Computed values

Calculations on CrV2WN4 (space group P-6m2, No. 187) (P-6m2 order with 18% unlike pairs) with PBEsol yield a V/N of 8.7 Å3/atom.
With SevenNet-l3i5 (machine-learned potential), we obtain for CaMnIrGe2 (space group I-4m2, No. 119) a wavenumber of the lowest-lying optical phonon at the Brillouin zone centre (negative if imaginary) of 82.98 cm-1.
Calculations on TiOsFeAl (space group F-43m, No. 216) with PBEsol yield a DOS within ~0.2 eV of EF of 0.824 states/eV per atom, an average Fermi velocity of 2.698 10⁵ m/s, an electron spin polarization in an energy window around EF of -53.29 %, a Hill shear modulus of 107.7 GPa, a Hill-averaged Young's modulus of 278.2 GPa and an elastic modulus C11 of 340.3 GPa.
With HSE06, we obtain for Sc2NbSbO8 (space group Cmmm, No. 65) (on the lattice of Sc2BiSbO8) a computed E_gap of 2.86 eV.
With HSE06, we obtain for Sr5Bi2OTe (space group P4/mmm) an elastic modulus C33 of 71.35 GPa, an elastic modulus C44 of 19.55 GPa, a νH of 0.234, a polycrystalline longitudinal sound velocity of 3.602 km/s, a transverse elastic wave velocity in the polycrystal of 2.123 km/s and a Debye temperature derived from elastic moduli of 217.4 K.
With N12, we obtain for V2ZrCo3 (space group P4/mmm, No. 123) a total magnetic moment per atom of 0.25 μB per atom.
With rev-vdW-DF2, we obtain for ZrP2O6H2 (space group P-3m1) a bulk modulus B of 40 GPa.
Calculations on Fe2Co9Pd (space group P3m1, No. 156) with PBEsol yield a largest local magnetic moment (spin contribution) of 2.533 Bohr magnetons.
With PET-OMat-S (machine-learned potential), we obtain for NaMnO2 (space group P-1, No. 2) a Hill shear modulus of 62.89 GPa, a Hill-averaged Young's modulus of 152.6 GPa, a νH of 0.213, a polycrystalline longitudinal sound velocity of 6.545 km/s, a transverse elastic wave velocity in the polycrystal of 3.951 km/s and a Debye temperature derived from elastic moduli of 579.1 K.
Calculations on C6H18AlCl3N2 (space group Pnma, No. 62) (+2% uniaxial strain along [100], other dimensions held) with r2SCAN+D4 (remark: doubtful) yield a harmonic mean of the directional hole effective masses of 3.239 m0.
With AM05+U, we obtain for NpCl3 (space group P63/m) (+1.5% uniaxial strain along [0001]) a largest local magnetic moment (spin contribution) of 4.043 Bohr magnetons, an energy relative to the unstrained structure of 0.782 meV atom⁻¹ and a uniaxial stress (+ tensile, − compressive) of 0.680 GPa.
Calculations on CrSCl (space group P3m1, No. 156) (at 2 GPa) with r2SCAN+rVV10 yield a largest local magnetic moment (spin contribution) of 3.071 Bohr magnetons.
Calculations on ULa2O6 (space group P-3m1, No. 164) with PBEsol (remark: without LO-TO splitting) yield a highest Γ-point phonon frequency of 665 cm-1.
With r²SCAN, we obtain for Ti2AuAg (space group Pmm2, No. 25) a total magnetic moment per atom of 0.60 μB per atom.
Calculations on La2Cu4P3 (space group I-4m2, No. 119) with r²SCAN yield a DOS within ~0.2 eV of EF of 0.485 states/eV per atom.
With r²SCAN, we obtain for TaCrW2C3 (space group R3m) (at 3 GPa) a DOS within ~0.2 eV of EF of 0.513 states/eV per atom.
Calculations on Ga2Al4P3Sb3 (space group Pmm2, No. 25) with PET-MAD-S 1.6 (machine-learned potential) yield a V/N of 24.6 Å3/atom.
Calculations on IrAl8 (space group I4/mmm) (-2.25% biaxial strain in the (110) plane) with r²SCAN yield a V/N of 14.8 Å3/atom.
Calculations on Pd6AuCu (space group P4/mmm, No. 123) with PET-MAD-S 1.6 (machine-learned potential) yield an E_form of -0.05 eV atom⁻¹.
Calculations on Rb2CsNbO4 (space group I-42m, No. 121) (+1.5% shear strain between [001] and [100]) with HSE06 yield a computed E_gap of 4.98 eV.
With r2SCAN+D3(BJ), we obtain for C2As2F12N2Te4 (space group P21/c, No. 14) (at 1 GPa) an electron effective mass of 1.96 m0.
Calculations on Zr2Mn3Ga (space group R-3m, No. 166) (at 5 GPa) with BLYP yield a DOS within ~0.2 eV of EF of 1.050 states/eV per atom.
Calculations on BaEuAg2Cu2Ge4 (space group C222) (+1% uniaxial strain along [001]) with PBEsol yield a V/N of 19.8 Å3/atom.
With PBEsol, we obtain for AgSbS2 (space group P4mm, No. 99) (remark: without LO-TO splitting) a highest Γ-point phonon frequency of 326 cm-1.